[DFT (r2SCAN)] luzonite-type Ga₃AlAs₄, Ta replacing Al (TaAl), chemically ordered alloy: Bader charge of the Ta atom (defect charge +2) = 1.59 e, Bader charge of the Ta atom (defect charge +1) = 1.46 e, Bader charge of the Ta atom (defect charge 0) = 1.29 e
[DFT (r2SCAN)] wurtzite BeO (P63mc), interstitial Ta (remark: the guest may have taken a host atom's site; this charge state isn't settled; may be far off, from a poor partition): Bader charge of the Ta atom (defect charge +4) = 2.45 e, Bader charge of the Ta atom (defect charge +3) = 1.96 e, Bader charge of the Ta atom (defect charge +2) = 1.56 e, Bader charge of the Ta atom (defect charge +1) = 0.80 e